First-principles data

SnPb5SeTeS4 in Pm
functional: HSE
ΔH<sub>mix</sub> relative to SnPb<sub>5</sub>SeTe<sub>5</sub> (Pm) and SnPb<sub>5</sub>SeS<sub>5</sub> (Pm): 20.55 meV per atom